DFT results

PBEsol predicts that a substitutional Pd impurity at the Y site in AlB2-type YB₂ (space group P6/mmm) (1 out of 18) (remark: doubtful) has a substitution energy E_sub of 1.92 eV. r²SCAN predicts that the (100) HfRh₂Al₅ surface (space group I4/mmm) (6.1-Å-thick slab) has a ⟨dNN⟩ of 2.540 Å, a film thickness t from the outermost nuclear positions of 4.147 Å and a minimum nearest-neighbour distance of 2.439 Å.